When the encounter complex of the gas-phase protolysis Sb(N(CH3)2)3 + CH3OH → Sb(N(CH3)2)2(CH3O) + HN(CH3)2 (singlet state) is calculated with ωB97X-D3(BJ), the entropy with respect to the infinitely separated reactants (298 K, 1 bar) is -148.2 J/(mol K) and the net charge of the first reactant fragment from Hirshfeld population analysis is 0.09 e.

When the reactant complex of the gas-phase ligand exchange RuF5 + GeH4 → RuHF4 + GeH3F (quartet) is calculated with ωB97X-D3(BJ), the entropy with respect to the infinitely separated reactants (298 K, 1 bar) is -132.8 J/(mol K), the additional inter-reactant Ru–Ge bond distance is 3.07 Å, the Mayer bond order for the additional inter-reactant Ru-Ge bond is 0.23, the net charge of the first reactant fragment from Hirshfeld population analysis is -0.25 e and the total spin population on the atoms of the first reactant is 3.01.

When the product complex of the gas-phase protolysis Rh(OH)2F4 + H2O → Rh(OH)3F3 + HF (quartet) is calculated with ωB97X-D3(BJ), the entropy with respect to the infinitely separated reactants (298 K, 1 bar) is -143.4 J/(mol K), the O-O bond length for the extra bond linking the two reactants is 2.22 Å, the additional inter-reactant O–O bond order (Mayer) is 0.24, the net charge of the first reactant fragment from Hirshfeld population analysis is -0.11 e and the total spin population on the atoms of the first reactant is 2.58.

When the reactant complex of the gas-phase addition Nb((CH3)3CN)(N(CH3)2)3 + SiH2Cl2 → Nb(SiH2ClNC(CH3)3)(N(CH3)2)3Cl (singlet state) is calculated with ωB97X-D3(BJ), the entropy with respect to the infinitely separated reactants (298 K, 1 bar) is -196.4 J/(mol K), the additional inter-reactant N–Si bond distance is 1.95 Å, the Mayer bond order for the additional inter-reactant N-Si bond is 0.63 and the net charge of the first reactant fragment from Hirshfeld population analysis is 0.22 e.

We ran ωB97X-D3(BJ) on the reactant complex of the gas-phase insertion RhCl3 + SiHCl → Rh(SiHCl2)Cl2 (singlet) (remark: a ground state's spin is unsure) and found that its entropy with respect to the infinitely separated reactants (298 K, 1 bar) is -168.5 J/(mol K).

When the reactant complex of the gas-phase protolysis WOF4 + HN(CH3)2 → WO(N(CH3)2)F3 + HF (singlet) is calculated with ωB97X-D3(BJ), the entropy with respect to the infinitely separated reactants (298 K, 1 bar) is -170.9 J/(mol K) and the net charge of the first reactant fragment from Hirshfeld population analysis is -0.23 e.

When the post-reaction complex of the gas-phase protolysis Pt(CH3O)F5 + CH3OH → Pt(CH3O)2F4 + HF (spin triplet) is calculated with ωB97X-D3(BJ) (remark: a species has a lower, rearranged form), the entropy with respect to the infinitely separated reactants (298 K, 1 bar) is -150.4 J/(mol K).

We ran ωB97X-D3(BJ) on the pre-reactive complex of the abstraction Hf(CH3O)4 + OH → Hf(CH3O)3(HCHO) + H2O in the gas phase (multiplicity: doublet) and found that its entropy with respect to the infinitely separated reactants (298 K, 1 bar) is -127.0 J/(mol K), its additional inter-reactant Hf–O bond distance is 2.00 Å, its Mayer bond order for the additional inter-reactant Hf-O bond is 0.96, its net charge of the first reactant fragment from Hirshfeld population analysis is 0.26 e and its total spin population on the atoms of the first reactant is 0.99.

We ran ωB97X-D3(BJ) on the pre-reactive complex of the abstraction Nb(CH3)3Cl2 + CH3 → Nb(CH2)(CH3)2Cl2 + CH4 in the gas phase (multiplicity: doublet) and found that its entropy with respect to the infinitely separated reactants (298 K, 1 bar) is -83.3 J/(mol K), its net charge of the first reactant fragment from Hirshfeld population analysis is -0.01 e and its total spin population on the atoms of the first reactant is 0.03.

We ran ωB97X-D3(BJ) on the precursor complex of the gas-phase O-atom transfer CuI + N2O → CuOI + N2 (singlet state) and found that its entropy with respect to the infinitely separated reactants (298 K, 1 bar) is -138.2 J/(mol K), its additional inter-reactant Cu–N bond distance is 1.91 Å, its Mayer bond order for the additional inter-reactant Cu-N bond is 0.35 and its net charge of the first reactant fragment from Hirshfeld population analysis is -0.11 e.

We ran ωB97X-D3(BJ) on the pre-reactive complex for gas-phase ligand exchange between RuCl2(CO)3 and Zn(C2H5)2 to form Ru(C2H5)Cl(CO)3 and Zn(C2H5)Cl (singlet state) and found that its entropy with respect to the infinitely separated reactants (298 K, 1 bar) is -193.1 J/(mol K), its additional inter-reactant Ru–C bond distance is 2.69 Å, its Mayer bond order for the additional inter-reactant Ru-C bond is 0.20, its additional inter-reactant Ru–H bond distance is 1.89 Å, its Mayer bond order for the additional inter-reactant Ru-H bond is 0.20 and its net charge of the first reactant fragment from Hirshfeld population analysis is 0.04 e.

When the reactant complex of the gas-phase protolysis Ir(Me-amd)(CO)2 + HCl → IrCl(CO)2 + HMe-amd (singlet; HMe-amd: N,N'-dimethylacetamidine, Me-amd: N,N'-dimethylacetamidinate) is calculated with ωB97X-D3(BJ), the entropy with respect to the infinitely separated reactants (298 K, 1 bar) is -138.9 J/(mol K), the additional inter-reactant Ir–H bond distance is 2.15 Å, the Mayer bond order for the additional inter-reactant Ir-H bond is 0.21 and the net charge of the first reactant fragment from Hirshfeld population analysis is 0.11 e.

We ran ωB97X-D3(BJ) on the pre-reactive complex for gas-phase ligand exchange between ScHCl2 and AlH3 to form ScH2Cl and AlH2Cl (singlet state) and found that its entropy with respect to the infinitely separated reactants (298 K, 1 bar) is -148.5 J/(mol K), its additional inter-reactant Sc–Al bond distance is 2.83 Å, its Mayer bond order for the additional inter-reactant Sc-Al bond is 0.39, its additional inter-reactant H–Al bond distance is 1.72 Å, its Mayer bond order for the additional inter-reactant H-Al bond is 0.48 and its net charge of the first reactant fragment from Hirshfeld population analysis is 0.03 e.

When the post-reaction complex of the gas-phase protolysis WH(O)F3 + H2 → WH2(O)F2 + HF (singlet state) is calculated with ωB97X-D3(BJ), the entropy with respect to the infinitely separated reactants (298 K, 1 bar) is -89.9 J/(mol K) and the net charge of the first reactant fragment from Hirshfeld population analysis is -0.17 e.

When an intermediate of the gas-phase ligand exchange Mo(CH2CHCH2)Cp(CO)2 + BCl3 → MoCpCl(CO)2 + BCl2CH2CHCH2 (total spin 0, having both the existing and the new bonds) is calculated with ωB97X-D3(BJ), the entropy with respect to the infinitely separated reactants (298 K, 1 bar) is -184.0 J/(mol K) and the net charge of the first reactant fragment from Hirshfeld population analysis is 0.35 e.

When an intermediate in the gas-phase ligand-exchange reaction Zr(CH3)F3 + Al(CH3)3 → Zr(CH3)2F2 + Al(CH3)2F (singlet, not on the pathway, new bonds present alongside those to be cleaved) is calculated with ωB97X-D3(BJ), the entropy with respect to the infinitely separated reactants (298 K, 1 bar) is -181.9 J/(mol K), the additional inter-reactant Zr–C bond distance is 2.72 Å, the Mayer bond order for the additional inter-reactant Zr-C bond is 0.26 and the net charge of the first reactant fragment from Hirshfeld population analysis is -0.15 e.